| Formula | Case | Theory | Remark | Gibbs energy barrier at 80 °C (largest rise from the reactants or any minimum reached first) [kJ/mol] | Log10 of the Eyring rate per bond in s⁻¹ (80 °C, 1 mol/L of etchant) |
|---|---|---|---|---|---|
| aqueous cleavage of the Si-O bond of Si(C3H7)(OH)2-OSiH3 (a cluster model of a low-k film or a silane's monolayer) by HF | extra explicit waters: 3, etchant: 1 M, mechanism: associative | ωB97M-V/SMD//B3LYP-D4 | this method missed its lab check; the change with temperature is unreliable | 75.4 | 1.7 |